Calculated properties

Q: What does DFT-PBE give for CuBiTeSe (Pmc2_1, orthorhombic) ((100) in-plane biaxial strain of +1%)?
A: The energy relative to the unstrained structure is 0.654 meV/atom and the mean in-plane normal stress in the tension-positive convention is 0.409 GPa.